NaB2H7 (space group C2)
functional: HSE06
computed min. direct gap: 7.19 eV

orthorhombic RhNbO4 (space group Cmcm)
functional: HSE06
computed min. direct gap: 1.41 eV

monoclinic CaCr2F10 (space group C2)
functional: r²SCAN+U
computed min. direct gap: 1.47 eV

monoclinic CsTaCl6 (space group C2/c)
functional: r²SCAN+rVV10
computed min. direct gap: 3.18 eV

BiSnO2Br (space group P4/mmm)
functional: HSE06
computed min. direct gap: 0.88 eV

cubic SbAs (space group P213)
functional: r²SCAN+rVV10
computed min. direct gap: 0.62 eV

cubic KLi2Bi (space group Fm-3m)
functional: HSE06
computed min. direct gap: 1.28 eV

monoclinic Na2CdO2 (space group Cc)
functional: HSE06
computed min. direct gap: 1.93 eV
ρ_calc: 4.25 g/cc

triclinic S4O7F8 (space group P1)
functional: r²SCAN+D4
computed min. direct gap: 4.46 eV

tetragonal Bi2CoFeO6 (space group P4mm)
functional: r²SCAN+U
computed min. direct gap: 2.09 eV

RaBaTi2Se6 (space group P3m1)
functional: HSEsol
computed min. direct gap: 0.29 eV
ρ_calc: 6.00 g/cc
E_hull (compound itself excluded from the hull): -2 meV atom⁻¹

orthorhombic AgTlPo (space group Pnma)
functional: HSE06
computed min. direct gap: 0.66 eV

hexagonal Ba3Dy4O9 (space group P-62c)
functional: HSE06
remark: 4f levels left out
computed min. direct gap: 4.49 eV

Ag2O2(CO3) (space group Imm2)
functional: r2SCAN
computed min. direct gap: 1.23 eV

Hg3TeI4 (space group R3c)
functional: HSE06
computed min. direct gap: 2.29 eV

tetragonal TlAl2PS6 (space group I4/mcm)
functional: HSE06
computed min. direct gap: 3.06 eV

orthorhombic TlInTeSe (space group Ima2)
functional: HSE06
computed min. direct gap: 1.01 eV

monoclinic Cu4Mn3O8 (space group P2/m)
functional: r2SCAN
computed min. direct gap: 0.55 eV

orthorhombic RaSrHf2O6 (space group Cmmm)
functional: HSE06
computed min. direct gap: 5.38 eV

monoclinic BiAs3Te6 (space group Cm)
functional: HSE06
computed min. direct gap: 0.86 eV

monoclinic BaTlAsP6 (space group P21/m)
functional: HSE06
computed min. direct gap: 2.00 eV

tetragonal KBiTe2 (space group I4/mcm)
functional: HSE06
computed min. direct gap: 1.04 eV

cubic K2NiCl6 (space group Fm-3m)
functional: HSE06
computed min. direct gap: 1.55 eV

hexagonal RbZnP (space group P63/mmc)
functional: PBE
computed min. direct gap: 0.67 eV

trigonal K5Ag2Se2Cl3 (space group P-3m1)
functional: HSE06
computed min. direct gap: 1.42 eV

Mg3N2 (space group P-3m1)
functional: HSE06
computed min. direct gap: 2.81 eV
experimental value: Mg3N2 (anti-bixbyite, Ia-3): band gap = 2.8 eV

orthorhombic NaMnF3 (space group Cmcm)
functional: HSE06
computed min. direct gap: 5.07 eV
ρ_calc: 3.57 g/cc
experimental value: NaMnF3 (Pnma): density = 3.492 g/cm³ (X-ray density)

monoclinic PtRuSiS3 (space group P21)
functional: HSE06
computed min. direct gap: 1.32 eV

rhombohedral BaZn(CO3)2 (space group R-3)
functional: r²SCANh
computed min. direct gap: 5.59 eV
ρ_calc: 4.34 g/cc
E_hull (compound itself excluded from the hull): 25 meV atom⁻¹

orthorhombic Li3TaS4 (space group Pmn21)
functional: HSE06
computed min. direct gap: 3.96 eV

monoclinic CsSbO2 (space group C2/c)
functional: HSE06
computed min. direct gap: 3.47 eV

rhombohedral Ba2SnTeO6 (space group R-3)
functional: r²SCANh
computed min. direct gap: 2.63 eV
ρ_calc: 6.86 g/cc
E_hull (compound itself excluded from the hull): 151 meV atom⁻¹